Calculated properties

Formula	Space group	Functional	Result
LiNiO2 (lithium nickel oxide)	Pmmn, No. 59	r²SCAN+U	frequency of the lowest-lying optic mode at the zone centre 205 cm-1
NiNb2O6 (nickel niobate)	P4_2/mnm, No. 136	r²SCAN+U	frequency of the lowest-lying optic mode at the zone centre -101 cm-1
K3SbSeS3	R3c	r²SCAN+rVV10	frequency of the lowest-lying optic mode at the zone centre 29 cm-1; maximum phonon frequency ω_max at Γ (with NAC) 382 cm-1; average frequency of the IR-active modes 98 cm-1
NiTa2O6 (nickel tantalate)	Pbcn, No. 60	r²SCAN+U	frequency of the lowest-lying optic mode at the zone centre 28 cm-1
Ba1 S4 Sn1 Zn1	Ama2, No. 40	r²SCAN+rVV10	frequency of the lowest-lying optic mode at the zone centre 48 cm-1; maximum phonon frequency ω_max at Γ (with NAC) 400 cm-1; average frequency of the IR-active modes 147 cm-1
Na6Cu3Ti2GeO12	C2/m	r²SCAN	frequency of the lowest-lying optic mode at the zone centre 121 cm-1
Ge3SiS8	Cc	r²SCAN+rVV10	frequency of the lowest-lying optic mode at the zone centre 33 cm-1; maximum phonon frequency ω_max at Γ (with NAC) 553 cm-1; largest principal static dielectric constant 6.9
Nb2 O4 V1	Pnnm, No. 58	r²SCAN+U	frequency of the lowest-lying optic mode at the zone centre 87 cm-1
Cu3 Na6 O12 Sn1 Ti2	C2/m, No. 12	r²SCAN	frequency of the lowest-lying optic mode at the zone centre 119 cm-1
Na1 P1 Sr1	P-62m, No. 189	r²SCAN+rVV10	frequency of the lowest-lying optic mode at the zone centre 93 cm-1; maximum phonon frequency ω_max at Γ (with NAC) 290 cm-1; average frequency of the IR-active modes 168 cm-1
GeS2 (germanium disulfide)	P4_2/nmc, No. 137	r²SCAN+rVV10	frequency of the lowest-lying optic mode at the zone centre 41 cm-1; maximum phonon frequency ω_max at Γ (with NAC) 464 cm-1; largest principal static dielectric constant 10.2
As2 In8 Se9	P3, No. 143	r²SCAN+rVV10	frequency of the lowest-lying optic mode at the zone centre 8 cm-1; maximum phonon frequency ω_max at Γ (with NAC) 260 cm-1; largest principal static dielectric constant 10.7
gamma-manganese sulfide	-	r²SCAN+rVV10	frequency of the lowest-lying optic mode at the zone centre 60 cm-1
pyrochlore gadolinium hafnate	-	r²SCAN	frequency of the lowest-lying optic mode at the zone centre 35 cm-1
Ba1 F5 Sb1	P4/nmm, No. 129	r²SCAN+rVV10	frequency of the lowest-lying optic mode at the zone centre 83 cm-1; maximum phonon frequency ω_max at Γ (with NAC) 507 cm-1; out-of-plane static relative permittivity εr 5.77
Ba1 Mn4 O12 Sr3	P-3m1, No. 164	r²SCAN+U	frequency of the lowest-lying optic mode at the zone centre -17 cm-1
Bi1 Co1 O5 P1	P2_1/c, No. 14	r²SCAN+U	frequency of the lowest-lying optic mode at the zone centre 47 cm-1
Al2CrV3O12	C2/m	r²SCAN+U	frequency of the lowest-lying optic mode at the zone centre 121 cm-1
Zr3SeS5	Pnma	r²SCAN+rVV10	frequency of the lowest-lying optic mode at the zone centre 14 cm-1; maximum phonon frequency ω_max at Γ (with NAC) 405 cm-1; static birefringence 3.58; lowest polar transverse optical phonon frequency ωTO 96 cm-1
B3 Lu1 O6	Cc, No. 9	r²SCAN	frequency of the lowest-lying optic mode at the zone centre 65 cm-1
Ge4 La1 O12 Sr3	Im-3m, No. 229	r²SCAN+rVV10	frequency of the lowest-lying optic mode at the zone centre 107 cm-1; maximum phonon frequency ω_max at the Gamma point (no NAC) 581 cm-1
As9 P2 Rb3	Pbcn, No. 60	r²SCAN+rVV10	frequency of the lowest-lying optic mode at the zone centre 13 cm-1; maximum phonon frequency ω_max at Γ (with NAC) 324 cm-1